First-principles data

We ran DFT-r2SCAN on Pd3Pt5Au4 intermetallic in #47 and found that its volume per atom is 15.9 A^3/atom.
When Sr5Ag2Bi5 intermetallic in #12 is calculated with r2SCAN+rVV10, the volume per atom is 32.8 A^3/atom.
When GdSc22AlTe12S24 in #25 is calculated with r2SCAN+rVV10 (remark: the magnetic order is undecided), the net spin moment is 0.12 μB per atom.
When NaDyS2 (sodium dysprosium sulfide) in #166 is calculated with r2SCAN+rVV10, the compression modulus is 53 GPa.